GGA-PBE gives BaLa2FeO5 [No. 140] a calculated band gap of 0.00 eV. DD-r2SCANH with spin-orbit coupling gives Zn3As2 [No. 137] a calculated band gap of 0.59 eV. Experimentally, Zn3As2 (tetragonal) has a band gap of 0.93 eV (300 K). DD-r2SCANH with spin-orbit coupling gives Pt4Si3P2S3 [No. 146] a calculated band gap of 1.86 eV. GGA-PBE gives Be4AlPS4 [No. 44] a calculated band gap of 1.62 eV. optB86b-vdW gives TeBr [No. 12] a calculated band gap of 0.62 eV. HSE gives SBr4 [No. 217] a calculated band gap of 2.53 eV. r2SCAN+U+rVV10 gives FeInBr3 [No. 62] a calculated band gap of 2.07 eV. DD-RSH-CAM predicts that KHSO4 [No. 1] has a calculated band gap of 10.98 eV. GGA-PBE predicts that La2Y4O9 [No. 12] has a calculated band gap of 3.45 eV. r2SCAN+rVV10 gives Cs3Au3As2 [No. 166] a calculated band gap of 1.54 eV. HSE predicts that Cs2CuInCl6 [No. 123] has a calculated band gap of 0.58 eV. HSE gives Cs2LiYBi2 [No. 26] a calculated band gap of 1.44 eV. r²SCAN predicts that VTc2Ge [No. 225] has a calculated band gap of 0.00 eV. r2SCANh predicts that Sr2ZrTiO6 [No. 87] has a calculated band gap of 3.99 eV. HSE gives Ag2PtBr5 [No. 2] a calculated band gap of 1.23 eV. HSE gives B7Se3 [No. 12] a calculated band gap of 2.02 eV.